DFT results

compound	space group	system	theory	calculated band gap [eV]	experiment
rhombohedral HfLi8O6	R-3, #148	P = 2.5 GPa	GGA-PBEsol	5.47	-
zinc blende gallium antimonide	-	-	PBE0	0.94	band gap 0.7 eV (cubic, 300 K)
orthorhombic V2TiZrSi4	Pmm2, #25	-	LDA	0.00	-
RbAgI2	P-3m1	at 1 GPa	GGA-PBEsol	2.15	-